Computed values

1. zincblende gallium arsenide, lead atom occupying a gallium lattice site (Pb_Ga): G0W0 from r2SCAN + r2SCAN relaxation energies (remark: spin-orbit coupling matters here, and is left out; not converged with the cell's size; not checked against measurements) transition level above valence band (+1/0) 1.34 eV [experimental value: GaAs (F-43m): defect level below the conduction band = 5.752 meV (for Pb, donor, Ga site)]
2. pristine Ru(0001), C atom (bonded to H, C and N, and to Ru of the surface; one of 2 alike) of intact adsorbed 1,3-dimethylimidazol-2-ylidene, adsorption density 0.99 nm⁻²: r2SCAN ΔSCF on r2SCAN+rVV10 geometries (remark: its lab check passed, but had no case like this) core-level C 1s binding energy (from the Fermi level, calibrated to one measured line) 285.25 eV